Computed values

PET-OMat-S (machine-learned potential) gives a bismuth substitutional on vanadium (Bi_{V}) in L12 Pd3V (substituted fraction x = 1/8) (remark: not the ground state) a substitution energy of 0.31 eV.
AM05 predicts that a phosphorus substitutional on tellurium (PTe) (site 1 of 3) in La2SbTe3 in No. 129 (dopant: P, 8.33%) has a D(E) averaged from about 0.4 eV below to about 0.4 eV above EF of 0.284 states/eV per atom.
r2SCAN predicts that Ni3Sb(100) in No. 139 (5.5 Å thick) has a surface energy of 1.81 J/m^2.
PBEsol gives ZnSr3Hg4O8 in No. 166 (remark: doubtful) a directionally averaged hole effective mass (harmonic mean) of 2.188 m_e.
LDA predicts that Ca2SrTe3 in No. 71 has a calculated energy gap of 1.28 eV.
r2SCAN+D3(BJ) gives a two-dimensional crystal of tin(IV) selenide (SnSe2) in No. 166 (3 monolayers) a calculated energy gap of 0.77 eV. In the lab, bulk SnSe2 (phase not stated) shows a band gap of 1.0 eV (indirect, bulk).
PBEsol gives Fe2Nb2O7 in C2/m (remark: without LO-TO splitting) a highest-frequency Γ mode without LO–TO splitting of 863 cm⁻¹.
PBEsol predicts that a neutral Zr-on-In antisite in Zr2InC in R-3m (52-atom cell, from the pure elements) has an energy of formation of 1.45 eV.
LDA predicts that a sodium substitutional on indium (NaIn) in IGZO (InGaZnO4) in No. 160 (substituted fraction x = 1/7) has a cell spin magnetic moment of 2 μ_B and a highest spin moment of any atom of 0.137 μ_B.
HSEsol gives AuPd8(100) in No. 139 (4.1 Å thick) a calculated energy gap of 0.00 eV.
PET-OMAD-S (machine-learned potential) predicts that Zn2AuMg5 in No. 140 has a heat of formation of -0.22 eV/atom.
WC predicts that the (100) surface of Rh2Pt in I4/mmm (8.1 Å film) (remark: doubtful: it includes the strain energy of another functional's geometry) has a surface energy of 2.79 J/m^2.